Computed values

According to PBEsol, ZB GaN containing 16.7% calcium and 8.33% niobium (cation basis) (relaxed lattice parameters and positions (zero stress), one Ga₃₆Ca₈Nb₄N₄₈ SQS, no configurational averaging) (remark: not checked against measurements) has a unit-cell parameter a of 4.643 Å.
At the PBEsol level, polar Pca2₁ HfO₂ with cation-site fractions of 3.12% Mg and 3.12% W (relaxed lattice parameters and positions (zero stress), one Hf₃₀MgWO₆₄ SQS, no configurational averaging) (remark: not checked against measurements) shows a unit-cell parameter a of 5.224 Å, a unit-cell edge b of 5.010 Å and a c-axis lattice constant of 5.038 Å.
According to r2SCAN, layered hexagonal (held flat) AlN with Zn on 16.7% of the cation sites and Zr on 16.7% of the cation sites (clamped to the wurtzite phase's (0001) plane at +1% biaxial strain, one quasi-random Al32Zn8Zr8N48 cell) (remark: not checked against measurements) has a unit-cell parameter a of 3.257 Å and a c-axis lattice constant of 4.600 Å.
When SiC (β (sphalerite), F-43m) at ambient pressure is measured, a = 4.348 Å (298 K). According to RPBE, SiC in F4̄3m (under a sustained equitriaxial tensile stress of 2 GPa) has an a-axis lattice constant of 4.413 Å.
At the r2SCAN level, rock salt Al0.75Sc0.25N with C on 4.17% of the anion sites and O on 4.17% of the anion sites (relaxed lattice parameters and positions (zero stress), one Al₃₆Sc₁₂C₂N₄₄O₂ SQS, no configurational averaging) (remark: not checked against measurements) shows a unit-cell parameter a of 4.185 Å.
According to LDA, rock salt ZnO with Li on 8.33% of the cation sites and Y on 8.33% of the cation sites (stress-free, one quasi-random Zn40Li4Y4O48 cell) (remark: not checked against measurements) has a unit-cell parameter a of 4.260 Å.
At the r2SCAN+rVV10 level, perovskite BaTiO3 with 2 Nd for Ba and 2 Al for Ti in 8 formula units (one quasi-random cell, stress-free, space group Cm, pseudocubic axes a ≤ b ≤ c) (remark: not checked against measurements) shows a cell parameter a of 3.929 Å, a cell parameter along the b axis of 3.938 Å, a c lattice parameter of 3.938 Å, a V_cell/Z of 60.93 Å^3 and an average inter-octahedral bond angle at the shared anions of 175.0 deg.
According to r2SCAN+rVV10, lithium and aluminum co-doped ZnO, hexagonal BN-like polymorph with planarity enforced, 8.33% and 8.33% of cation sites respectively (relaxed lattice parameters and positions (zero stress), one Zn₄₀Li₄Al₄O₄₈ SQS, no configurational averaging) (remark: not checked against measurements) has a unit-cell parameter a of 3.390 Å and a c-axis lattice constant of 4.388 Å.